Computed values

r2SCAN+SOC gives C2H2N4O3 (No. 14) a valence spin splitting of 0.00 meV, a valence spin splitting coefficient α of 0.00 eV Å, a conduction spin splitting of 0.00 meV and a conduction spin splitting coefficient α of 0.00 eV Å.

r2SCAN+SOC gives KSrPS4 (Pnma) a valence spin splitting of 0.00 meV, a valence spin splitting coefficient α of 0.00 eV Å, a conduction spin splitting of 0.00 meV and a conduction spin splitting coefficient α of 0.00 eV Å.

r2SCAN+SOC gives RbK2H3 (Immm) a valence spin splitting of 0.00 meV, a valence spin splitting coefficient α of 0.00 eV Å, a conduction spin splitting of 0.00 meV and a conduction spin splitting coefficient α of 0.00 eV Å.

r2SCAN+SOC predicts that Tl2Cu2Zr3S8 (C2/m) has a valence spin splitting of 0.00 meV, a valence spin splitting coefficient α of 0.00 eV Å, a conduction spin splitting of 0.00 meV and a conduction spin splitting coefficient α of 0.00 eV Å.

r2SCAN+SOC gives Cd2PCl2 (P21/c) a valence spin splitting of 0.00 meV, a valence spin splitting coefficient α of 0.00 eV Å, a conduction spin splitting of 0.00 meV and a conduction spin splitting coefficient α of 0.00 eV Å.

r2SCAN+SOC predicts that C4H16Cl4N2O2Pd (P21/c) has a valence spin splitting of 0.00 meV, a valence spin splitting coefficient α of 0.00 eV Å, a conduction spin splitting of 0.00 meV and a conduction spin splitting coefficient α of 0.00 eV Å.

r2SCAN+SOC predicts that SrSO3 (strontium sulfite) (No. 62) has a valence spin splitting of 0.00 meV, a valence spin splitting coefficient α of 0.00 eV Å, a conduction spin splitting of 0.00 meV and a conduction spin splitting coefficient α of 0.00 eV Å.

r2SCAN+SOC gives Sr2Ga2S5 (No. 61) a valence spin splitting of 0.00 meV, a valence spin splitting coefficient α of 0.00 eV Å, a conduction spin splitting of 0.00 meV and a conduction spin splitting coefficient α of 0.00 eV Å.

r2SCAN+SOC gives Ba2La2ZnW2O12 (R-3) a valence spin splitting of 0.00 meV, a valence spin splitting coefficient α of 0.00 eV Å, a conduction spin splitting of 0.00 meV and a conduction spin splitting coefficient α of 0.00 eV Å.

r2SCAN+SOC predicts that KTlS3 (No. 36) has a valence spin splitting of 13 meV and a conduction spin splitting of 230 meV.

r2SCAN+SOC predicts that Na2Ra2UO2S4 (No. 2) has a valence spin splitting of 0.00 meV, a valence spin splitting coefficient α of 0.00 eV Å, a conduction spin splitting of 0.00 meV and a conduction spin splitting coefficient α of 0.00 eV Å.

r2SCAN+SOC gives RbLiLu2O4 (No. 63) a valence spin splitting of 0.00 meV, a valence spin splitting coefficient α of 0.00 eV Å, a conduction spin splitting of 0.00 meV and a conduction spin splitting coefficient α of 0.00 eV Å.

r2SCAN+SOC predicts that Ba2CeTiO6 (No. 12) has a valence spin splitting of 0.00 meV, a valence spin splitting coefficient α of 0.00 eV Å, a conduction spin splitting of 0.00 meV and a conduction spin splitting coefficient α of 0.00 eV Å.

r2SCAN+SOC gives BaSrSn (No. 216) a valence spin splitting of 6 meV, a valence spin splitting coefficient α of 0.17 eV Å and a conduction spin splitting of 0.00 meV.

r2SCAN+SOC predicts that C10H8N2Se (No. 2) has a valence spin splitting of 0.00 meV, a valence spin splitting coefficient α of 0.00 eV Å, a conduction spin splitting of 0.00 meV and a conduction spin splitting coefficient α of 0.00 eV Å.

r2SCAN+SOC predicts that C10H8F5O4Re (P-1) has a valence spin splitting of 0.00 meV, a valence spin splitting coefficient α of 0.00 eV Å, a conduction spin splitting of 0.00 meV and a conduction spin splitting coefficient α of 0.00 eV Å.

r2SCAN+SOC predicts that SrAl2Te2Se2 (No. 66) has a valence spin splitting of 0.00 meV, a valence spin splitting coefficient α of 0.00 eV Å, a conduction spin splitting of 0.00 meV and a conduction spin splitting coefficient α of 0.00 eV Å.

r2SCAN+SOC predicts that RbH3As4O12 (No. 1) has a valence spin splitting of 0.00 meV and a conduction spin splitting of 0.00 meV.

r2SCAN+SOC gives AgCdVO4 (No. 62) a valence spin splitting of 0.00 meV, a valence spin splitting coefficient α of 0.00 eV Å, a conduction spin splitting of 0.00 meV and a conduction spin splitting coefficient α of 0.00 eV Å.

r2SCAN+SOC gives Zn7Sb2O12 (No. 15) a valence spin splitting of 0.00 meV, a valence spin splitting coefficient α of 0.00 eV Å, a conduction spin splitting of 0.00 meV and a conduction spin splitting coefficient α of 0.00 eV Å.

r2SCAN+SOC gives Cs2CuVSe4 (Fddd) a valence spin splitting of 0.00 meV, a valence spin splitting coefficient α of 0.00 eV Å, a conduction spin splitting of 0.00 meV and a conduction spin splitting coefficient α of 0.00 eV Å.

r2SCAN+SOC predicts that C15H18N2O (No. 2) has a valence spin splitting of 0.00 meV, a valence spin splitting coefficient α of 0.00 eV Å, a conduction spin splitting of 0.00 meV and a conduction spin splitting coefficient α of 0.00 eV Å.

r2SCAN+SOC predicts that BaAg2Te2 (No. 139) has a valence spin splitting of 0.00 meV, a valence spin splitting coefficient α of 0.00 eV Å, a conduction spin splitting of 0.00 meV and a conduction spin splitting coefficient α of 0.00 eV Å.

r2SCAN+SOC gives Sr2BiCuO6 (No. 12) a valence spin splitting of 0.00 meV, a valence spin splitting coefficient α of 0.00 eV Å, a conduction spin splitting of 0.00 meV and a conduction spin splitting coefficient α of 0.00 eV Å.

r2SCAN+SOC predicts that Rb2ZnSe2 (No. 72) has a valence spin splitting of 0.00 meV, a valence spin splitting coefficient α of 0.00 eV Å, a conduction spin splitting of 0.00 meV and a conduction spin splitting coefficient α of 0.00 eV Å.

r2SCAN+SOC predicts that CsRbPtSe2 (No. 44) has a valence spin splitting of 0.00 meV, a valence spin splitting coefficient α of 0.08 eV Å and a conduction spin splitting of 9 meV.

r2SCAN+SOC gives C16H16O6 (No. 2) a valence spin splitting of 0.00 meV, a valence spin splitting coefficient α of 0.00 eV Å, a conduction spin splitting of 0.00 meV and a conduction spin splitting coefficient α of 0.00 eV Å.

r2SCAN+SOC predicts that CaLaGa3O7 (No. 4) has a valence spin splitting of 6 meV, a valence spin splitting coefficient α of 0.08 eV Å and a conduction spin splitting of 0.00 meV.

r2SCAN+SOC predicts that SrZnAsF (No. 129) has a valence spin splitting of 0.00 meV, a valence spin splitting coefficient α of 0.00 eV Å, a conduction spin splitting of 0.00 meV and a conduction spin splitting coefficient α of 0.00 eV Å.

r2SCAN+SOC gives Sr5Sn2Te2 (No. 64) a valence spin splitting of 0.00 meV, a valence spin splitting coefficient α of 0.00 eV Å, a conduction spin splitting of 0.00 meV and a conduction spin splitting coefficient α of 0.00 eV Å.

r2SCAN+SOC gives Ra3In2O5Cl2 (No. 139) a valence spin splitting of 0.00 meV, a valence spin splitting coefficient α of 0.00 eV Å, a conduction spin splitting of 0.00 meV and a conduction spin splitting coefficient α of 0.00 eV Å.

r2SCAN+SOC predicts that C10H10F2S2 (No. 2) has a valence spin splitting of 0.00 meV, a valence spin splitting coefficient α of 0.00 eV Å, a conduction spin splitting of 0.00 meV and a conduction spin splitting coefficient α of 0.00 eV Å.